Computed values

H2O* → OH* + H* on Ni/Si-terminated NiSi(111) by rev-vdW-DF2 (remark: this method missed its lab check) → activation barrier from the adsorbed reactant 0.28 eV, energy of the transition state relative to the gas-phase reactant -0.31 eV